When a Zn atom (neighbours O at 1.95, 1.99, 2.03 and 2.46 Å; H at 1.70 Å; nearest metal Zn at 2.92 Å; 1.7 Å from the defect) at an O vacancy holding one H (charge +1; as H on metal; the missing O was bonded to 1 In, 1 Ga and 2 Zn; nearest metals In at 1.9 Å, Zn at 2.0 Å, Zn at 2.1 Å, Ga at 2.2 Å and Ga at 3.6 Å) in non-crystalline In–Ga–Zn oxide with [In]:[Ga]:[Zn] = 2:1:1 is calculated with r²SCAN (remark: not checked against measurements; a learned potential made the glass; without the cell's charged background, about 0.2 eV higher per unit of positive charge; with the core hole its sign may differ), the initial-state Zn 1s core-level binding energy shift relative to the Zn average in the defect-free film is 0.49 eV and the initial-state Zn 1s core-level binding energy shift relative to the same atom in the defect-free structure is 0.43 eV.